First-principles data

We ran r²SCAN on MgCo₄P₂ (P4₂/mnm) and found that its maximum ρλ over the transport axes is 21.5 ×10⁻¹⁶ Ω m².
When Ba₈AgBi₅ (I4̄) is calculated with r2SCAN+rVV10, the mean Ba Bader volume is 31.8 Å3, the mean Ag Bader volume is 47.2 Å3 and the mean Bi Bader volume is 58.0 Å3.
We ran r²SCAN on strontium hexaluminate (P6₃mc) and found that its K/μ is 1.64, its vl is 9.65 km s⁻¹, its transverse wave speed cT is 5.60 km s⁻¹, its mean acoustic wave velocity is 6.21 km s⁻¹, its T_Debye is 881 K and its κph,min is 2.6 W m-1 K-1.
We ran r2SCAN+U on TlU(PO₄)₂ (P3̄m1) and found that its E_f is -2.62 eV per atom.
We ran r²SCAN on Ca₂TiPt₄Ge₃ (P4̄m2) and found that its number of electrons in occupied 4p states per Ge atom is 3.2 and its centre of gravity of the occupied Ge 4p states with respect to the Fermi energy is -3.81 eV.
We ran r²SCAN on Ta₂VIr (P4₂/mmc) and found that its volume is 15.9 Å3/atom.
We ran r²SCAN on NaTiO(AsO₄) (P2₁/c) and found that its convex hull distance ΔE_hull is 0.0 meV atom⁻¹, its cohesive energy is 5.17 eV per atom and its calculated density is 3.89 g/cm3.
We ran r2SCAN shifted to the HSE06 gap on IrS2Br (R-3m) and found that its refractive index in the long-wavelength limit is 3.39, its optical permittivity ε_opt is 11.5, its n(589 nm) is 4.70, its zero-frequency electronic birefringence Δn(0) is 1.321, its optical birefringence at 589 nm is 3.303 and its direct absorption edge (α = 1 μm⁻¹) is 2.10 eV.
We ran r²SCAN on NbVCo (Amm2) and found that its V–Co nearest-neighbor distance is 2.40 Å, its nearest-neighbour V–V distance is 2.40 Å, its nearest-neighbour Co–Co distance is 2.42 Å and its Nb–Co nearest-neighbor distance is 2.80 Å.
We ran r2SCAN+U on K₂AgNpCl₈ (P2/m) and found that its Ag magnetic moment is -0.38 μB and its Np magnetic moment is 2.85 μB.
We ran r2SCAN+rVV10 shifted to the HSE06 gap on EuMg₂Bi₂ (P3̄m1) and found that its refractive index in the long-wavelength limit is 3.35, its optical permittivity ε_opt is 11.2, its n(589 nm) is 3.52, its zero-frequency electronic birefringence Δn(0) is 0.122, its optical birefringence at 589 nm is 0.201 and its direct absorption edge (α = 1 μm⁻¹) is 1.04 eV.
We ran r2SCAN+rVV10 on Ba2SrSnN (P4/mmm) and found that its plasma energy is 2.84 eV, its root-mean-square Fermi velocity is 4.10 ×10⁵ m/s, its product of resistivity and mean free path is 27.3 ×10⁻¹⁶ Ω m², its minimum plasma frequency is 2.68 eV, its largest principal plasma frequency is 2.91 eV and its ρλ along the most favorable axis is 25.1 ×10⁻¹⁶ Ω m².